When ErTbTl2Se4 (P2/m, #10) is calculated with r2SCAN+rVV10, the mean atomic volume is 28.3 Å³ per atom.
We ran r2SCAN meta-GGA on Zn2Y5Sb (I4/mcm, #140) and found that its size of the Sb NMR quadrupolar coupling CQ is 82.5 MHz and its highest Sb NQR frequency is 24.7 MHz.
We ran r2SCAN meta-GGA on In3PdK3O8 (R-3m, #166) and found that its r²SCAN bandgap excluding SOC is 1.90 eV.
When Zr2Sc4N3S3 (C2/c, #15) is calculated with r2SCAN meta-GGA, the shortest Sc–N bond length is 2.24 Å, the shortest Zr–N bond length is 2.26 Å and the shortest Sc–S bond length is 2.62 Å.
We ran r2SCAN meta-GGA on ZrAl2Sr3O9 (P-3m1, #164) and found that its mean Sr Bader volume is 15.6 Å³, its mean Al Bader volume is 3.1 Å³, its mean Zr Bader volume is 9.5 Å³ and its mean O Bader volume is 13.1 Å³.
We ran r2SCAN meta-GGA on Cu3Ni (P4/mmm, #123) and found that its Ni 3d orbital occupancy per atom is 9.0, its DOS-weighted average of E − EF over occupied Ni 3d states is -1.47 eV, its Cu 3d orbital occupancy per atom is 9.8 and its DOS-weighted average of E − EF over occupied Cu 3d states is -2.99 eV.
In experiments on CoSe2 (phase not stated), the formation enthalpy is -118.4 kJ/mol (298.15 K, direct synthesis calorimetry). We ran r2SCAN+rVV10 on cobalt diselenide (P-3m1, #164) and found that its enthalpy of formation is -0.31 eV atom⁻¹.
We ran r2SCAN+U on Rb2CaNp3O12 (C2/m) and found that its theoretical band gap is 1.45 eV.
We ran r2SCAN+U on UAcCa2O6 (R3, #146) and found that its mean Ca Bader volume is 12.2 Å³, its mean Ac Bader volume is 22.6 Å³, its mean U Bader volume is 16.1 Å³ and its mean O Bader volume is 16.1 Å³.
When ZrCuBa2S5 (Cmc2_1, #36) is calculated with r2SCAN+rVV10, the average Ba Bader charge is 1.47 e, the average Cu Bader charge is 0.59 e, the average Zr Bader charge is 2.20 e and the average S Bader charge is -1.15 e.
We ran r2SCAN meta-GGA on Al2Cu2Sc (I4/mmm, #139) and found that its bare conduction-electron plasma energy Ep is 6.31 eV, its smallest principal Drude plasma energy ħω_p is 5.95 eV, its first (lowest) plasmon energy is 14.19 eV, its −ε′/ε″ (633 nm) is 0.23, its solar-weighted absorptance of an optically thick sample is 35 % and its daylight transmission at 10 nm thickness is 29 %.
We ran r2SCAN meta-GGA on Co8Si (I4/mmm, #139) and found that its Re εr at 633 nm wavelength is -11 and its absorptive part ε2 of the complex permittivity for 633 nm light is 25.